First-principles data

NaLaRe2O6 [Pmc21]
functional: hybrid DFT (HSE06)
magnetization M: 0.00 μB per atom

Ca3Pm3TlSnN2 [R-3m]
functional: r²SCAN+rVV10
bulk elastic modulus: 71 GPa

CuMnF₄ [P2₁/c, no. 14]
functional: DFT (r2SCAN)
enthalpy of formation: -2.38 eV atom⁻¹

YMn₃O₅ [R-3m, no. 166]
functional: DFT (r2SCAN)
enthalpy of formation: -2.51 eV atom⁻¹